At the WC level, Ge3Sn (P-4m2) (under biaxial strain of -1% in the (100) plane) shows an average DOS within approximately ±0.2 eV of the Fermi level of 0.064 states/eV per atom.
At the PBE+D3 level, Sn2S2SeTe (P3m1) shows an average DOS within approximately ±0.2 eV of the Fermi level of 0.241 states/eV per atom, a modulus of rigidity (Hill average) of 13.91 GPa, an E_Hill of 36.01 GPa, an elastic stiffness coefficient c11 of 79.31 GPa, an elastic stiffness coefficient c12 of 37.20 GPa and an elastic stiffness coefficient c13 of 14.72 GPa.
At the AM05 level, NbTaSi2 (Pmm2) shows an average DOS within approximately ±0.2 eV of the Fermi level of 0.374 states/eV per atom and an avg. Fermi velocity vF of 6.437 10⁵ m/s.
At the r²SCAN level, hexagonal close-packed strontium shows an average DOS within approximately ±0.2 eV of the Fermi level of 1.176 states/eV per atom.
At the r²SCAN level, CoNi2Si6 (Immm) (under biaxial strain of -1.5% in the (001) plane) shows an average DOS within approximately ±0.2 eV of the Fermi level of 0.123 states/eV per atom, a strain-induced change in total energy of 6.635 meV atom⁻¹ and a mean in-plane stress σ∥ (positive = tensile) of -5.814 GPa.
At the r²SCAN level, AuAl (R-3m) shows an average DOS within approximately ±0.2 eV of the Fermi level of 0.323 states/eV per atom, an avg. Fermi velocity vF of 11.15 10⁵ m/s and a ΔE (vs. Cmmm phase) of -12.67 meV atom⁻¹.
According to PBEsol, GeSb2Te4 (GST-124) (R-3m) (under biaxial strain of +1.5% in the (10-10) plane) (remark: doubtful) has an average DOS within approximately ±0.2 eV of the Fermi level of 0.338 states/eV per atom.
At the PBE level, NaIrSi3 (I4mm) shows an average DOS within approximately ±0.2 eV of the Fermi level of 0.362 states/eV per atom.
According to PBEsol, NiAl2 (I4/mmm) (under biaxial strain of +1% in the (001) plane) has an average DOS within approximately ±0.2 eV of the Fermi level of 0.254 states/eV per atom, an avg. Fermi velocity vF of 8.241 10⁵ m/s, a strain-induced change in total energy of 1.155 meV atom⁻¹ and a mean in-plane stress σ∥ (positive = tensile) of 1.609 GPa.
At the r²SCAN level, YHg (Pm-3m) shows an average DOS within approximately ±0.2 eV of the Fermi level of 0.762 states/eV per atom, an avg. Fermi velocity vF of 4.829 10⁵ m/s, a modulus of rigidity (Hill average) of 30.62 GPa, an E_Hill of 80.62 GPa, an elastic stiffness coefficient c11 of 100.6 GPa and an elastic stiffness coefficient c12 of 59.40 GPa.
According to rev-vdW-DF2, Fe7Ru (P-6m2) has an average DOS within approximately ±0.2 eV of the Fermi level of 1.186 states/eV per atom.
At the PBEsol level, BaPbNb2O6 (P4/mmm) (on the lattice of BaPbTi2O6) (remark: doubtful) shows an average DOS within approximately ±0.2 eV of the Fermi level of 0.260 states/eV per atom.